Formula  System  Theory  Remark  Standard Gibbs energy change at 25 °C [kJ/mol]
aqueous conversion of [HfF4(H2O)2] (octahedral, singlet) to [HfF4(H2O)4] (dodecahedral, singlet)  equation balanced using liquid H2O  PBE0-D3(BJ)/SMD//B3LYP-D4 with no outer waters  not checked against measurements  40.1
aqueous conversion of [TiO(C2H4O2)(H2O)4]²⁺ (distorted octahedral, singlet, ligand bound by 1 carboxyl O, protonated at carboxyl O) to [Ti(C2H4O2)(OH)2(H2O)3]²⁺ (octahedral, singlet, ligand bound by 1 carboxyl O, protonated at carboxyl O)  balanced by liquid water; ligand, in any protonation state: acetate  ωB97M-V/SMD//B3LYP-D4 with no outer waters  not checked against measurements  10.9
aqueous conversion of [In(NO3)(H2O)5]²⁺ (octahedral, singlet, ligand bound by 1 O) to [In(NO3)(H2O)6]²⁺ (capped trigonal prismatic, singlet, ligand bound by 1 O)  balanced by liquid water; ligand, in any protonation state: nitrate  r2SCAN-D4/SMD//B3LYP-D4 with no outer waters  not checked against measurements  6.1
aqueous conversion of [Cu(C4H3O6)(H2O)3]⁻ (square pyramidal, doublet, ligand bound by 1 alcohol O and 1 carboxyl O, protonated at alcohol O) to [Cu(C4H4O6)(OH)(H2O)]⁻ (square pyramidal, doublet, ligand bound by 1 alcohol OH and 2 carboxyl O, protonated at alcohol O and coordinated alcohol O)  balanced by liquid water; ligand, in any protonation state: L-tartrate  ωB97M-V/SMD//B3LYP-D4 with no outer waters  not checked against measurements  -3.3
aqueous conversion of [VO(C6H5O2)(OH)(H2O)2]⁺ (distorted octahedral, singlet, ligand bound by 1 phenolic O and 1 phenolic OH, protonated at coordinated phenolic O) to [VO(C6H5O2)(OH)(H2O)3]⁺ (octahedral, singlet, ligand bound by 1 phenolic O, protonated at phenolic O)  balanced by liquid water; ligand, in any protonation state: catecholate  PBE0-D3(BJ)/SMD//B3LYP-D4 with no outer waters  not checked against measurements  16.5
the aqueous conversion of [W(OH)2(H2O)4]²⁺ (octahedral, triplet) to [WO(H2O)5]²⁺ (octahedral, singlet)  balanced by liquid water  r2SCAN-D4/SMD//B3LYP-D4 with no outer waters  not checked against measurements  18.7
the aqueous conversion of [In(C2O4)(H2O)4]⁺ (octahedral, singlet, ligand bound by 2 carboxyl O) to [In(C2O4)(H2O)5]⁺ (capped trigonal prismatic, singlet, ligand bound by 2 carboxyl O)  balanced by liquid water; ligand, in any protonation state: oxalate  LC-ωPBE-D3(BJ)/SMD//B3LYP-D4 with no outer waters  not checked against measurements  17.0
aqueous conversion of [Ta(O2)(OH)4(H2O)]⁻ (distorted pentagonal bipyramidal, singlet, ligand bound by 2 O) to [Ta(O2)(OH)4]⁻ (trigonal prismatic, singlet, ligand bound by 2 O)  balanced by liquid water; ligand, in any protonation state: peroxide  r2SCAN-D4/SMD//B3LYP-D4 with no outer waters  not checked against measurements  -3.7
the aqueous conversion of [MgCl(OH)(H2O)4] (octahedral, singlet) to [MgCl(OH)(H2O)3] (trigonal bipyramidal, singlet)  balanced by liquid water  PBE0-D3(BJ)/SMD//B3LYP-D4 with no outer waters  not checked against measurements  1.8
aqueous conversion of [Fe(CN)2(H2O)4] (octahedral, quintet, ligand bound by 2 C) to [Fe(CN)2(H2O)3] (trigonal bipyramidal, quintet, ligand bound by 2 C)  balanced by liquid water; ligand, in any protonation state: cyanide  LC-ωPBE-D3(BJ)/SMD//B3LYP-D4 with no outer waters  not checked against measurements  -10.1
aqueous conversion of [Zn(OH)2(H2O)3] (distorted trigonal bipyramidal, singlet) to [Zn(OH)2(H2O)2] (tetrahedral, singlet)  equation balanced using liquid H2O  r2SCAN-D4/SMD//B3LYP-D4 with no outer waters  not checked against measurements  -8.4
aqueous conversion of [Hf(C3H2O4)(OH)4]²⁻ (octahedral, singlet, ligand bound by 2 carboxyl O) to [Hf(C3H2O4)(OH)4(H2O)]²⁻ (octahedral, singlet, ligand bound by 1 carboxyl O)  balanced by liquid water; ligand, in any protonation state: malonate  ωB97M-V/SMD//B3LYP-D4 with no outer waters  not checked against measurements  35.2
aqueous conversion of [Al(C2H4NO2)(OH)(H2O)3]⁺ (octahedral, singlet, ligand bound by 1 amine N and 1 carboxyl O) to [Al(C2H5NO2)(OH)2(H2O)3]⁺ (octahedral, singlet, ligand bound by 1 carboxyl O, protonated at amine N)  balanced by liquid water; ligand, in any protonation state: glycinate  r2SCAN-D4/SMD//B3LYP-D4 with no outer waters  not checked against measurements  14.8
the aqueous conversion of [YCl(H2O)7]²⁺ (dodecahedral, singlet) to [YCl(H2O)6]²⁺ (capped octahedral, singlet)  balanced by liquid water  ωB97M-V/SMD//B3LYP-D4 with no outer waters  not checked against measurements  10.4
aqueous conversion of C2H7O7P2⁻ (singlet, closed by a hydrogen bond from an acidic OH to another of its oxygens, protonated at alcohol O and phosphoryl O ×3) to C2H7O7P2⁻ (singlet, protonated at alcohol O and phosphoryl O ×3)  ligand, in any protonation state: 1-hydroxyethane-1,1-diphosphonate  ωB97M-V/SMD//B3LYP-D4 with 12 explicit outer waters and a learned potential's vibrations  not checked against measurements; unsure by about 10 kJ/mol  3.0
the aqueous conversion of [Fe(C6H5O7)(H2O)3] (octahedral, sextet, ligand bound by 1 alcohol O and 2 carboxyl O, protonated at carboxyl O) to [Fe(C6H6O7)(OH)(H2O)2] (octahedral, sextet, ligand bound by 1 alcohol OH and 2 carboxyl O, protonated at carboxyl O and coordinated alcohol O)  balanced by liquid water; ligand, in any protonation state: citrate  PBE0-D3(BJ)/SMD//B3LYP-D4 with no outer waters  not checked against measurements  19.0
the aqueous conversion of [Ce(SO4)(H2O)7]⁺ (dodecahedral, doublet, ligand bound by 1 sulfuryl O) to [Ce(SO4)(H2O)7]⁺ (capped square antiprismatic, doublet, ligand bound by 2 sulfuryl O)  ligand, in any protonation state: sulfate  r2SCAN-D4/SMD//B3LYP-D4 with no outer waters  not checked against measurements; Ce's f orbital was held fixed, which can move it by several kJ/mol  2.2
the aqueous conversion of [In(NH3)(H2O)5]³⁺ (octahedral, singlet) to [In(NH3)(H2O)6]³⁺ (pentagonal bipyramidal, singlet)  balanced by liquid water  r2SCAN-D4/SMD//B3LYP-D4 with no outer waters  not checked against measurements  15.0
aqueous conversion of [Zr(C3H2O4)(OH)3(H2O)]⁻ (distorted octahedral, singlet, ligand bound by 2 carboxyl O) to [Zr(C3H2O4)(OH)3(H2O)2]⁻ (octahedral, singlet, ligand bound by 1 carboxyl O)  balanced by liquid water; ligand, in any protonation state: malonate  PBE0-D3(BJ)/SMD//B3LYP-D4 with no outer waters  not checked against measurements  19.7
aqueous conversion of [Ru(C2H7O7P2)(H2O)5]²⁺ (octahedral, doublet, ligand bound by 1 phosphoryl O, protonated at alcohol O and phosphoryl O ×3) to [Ru(C2H7O7P2)(H2O)4]²⁺ (octahedral, doublet, ligand bound by 2 phosphoryl O, protonated at alcohol O and phosphoryl O ×3)  balanced by liquid water; ligand, in any protonation state: 1-hydroxyethane-1,1-diphosphonate  ωB97M-V/SMD//B3LYP-D4 with no outer waters  not checked against measurements  -5.0
aqueous conversion of [Si(C4H4O5)(OH)3]⁻ (trigonal bipyramidal, singlet, ligand bound by 1 alcohol O and 1 carboxyl O, protonated at carboxyl O) to [Si(C4H3O5)(OH)2]⁻ (square pyramidal, singlet, ligand bound by 1 alcohol O and 2 carboxyl O)  balanced by liquid water; ligand, in any protonation state: L-malate  LC-ωPBE-D3(BJ)/SMD//B3LYP-D4 with no outer waters  not checked against measurements  17.1
aqueous conversion of [Zn(C2H4N4)(H2O)5]²⁺ (octahedral, singlet, ligand bound by 1 ring N, protonated at ring N) to [Zn(C2H4N4)(H2O)4]²⁺ (trigonal bipyramidal, singlet, ligand bound by 1 ring N, protonated at ring N)  balanced by liquid water; ligand, in any protonation state: 3-amino-1,2,4-triazole  PBE0-D3(BJ)/SMD//B3LYP-D4 with no outer waters  not checked against measurements  5.1
aqueous conversion of [Fe(C6H4O2)(OH)(H2O)3] (distorted octahedral, sextet, ligand bound by 2 phenolic O) to [Fe(C6H5O2)(OH)2(H2O)3] (octahedral, sextet, ligand bound by 1 phenolic O, protonated at phenolic O)  balanced by liquid water; ligand, in any protonation state: catecholate  LC-ωPBE-D3(BJ)/SMD//B3LYP-D4 with no outer waters  not checked against measurements  22.0
the aqueous conversion of [Au(C6H4N3)(H2O)] (linear, singlet, ligand bound by 1 ring N) to [Au(C6H5N3)(OH)] (linear, singlet, ligand bound by 1 ring N, protonated at ring N)  balanced by liquid water; ligand, in any protonation state: benzotriazole  r2SCAN-D4/SMD//B3LYP-D4 with no outer waters  not checked against measurements  -8.7